First-principles data

According to r²SCAN+rVV10, a Sn atom (in C6H18N3Sn; bonded to 3 N, and to 2 Cu of the surface) of reacted Sn(NMe2)4 (split into C6H18N3Sn (on Cu) and C2H6N (on Cu)) on clean Cu(100) surface (adsorbed at an areal density of 0.99/nm²) (remark: other products may be lower) has a shortest bond length Sn-N of 2.06 Å, a longest bond length Sn-N of 2.20 Å, a shortest bond length Sn-Cu (to the surface) of 2.61 Å, a longest bond length Sn-Cu (to the surface) of 2.66 Å and a height above the adsorbate-free surface's top heavy atom of 2.2 Å.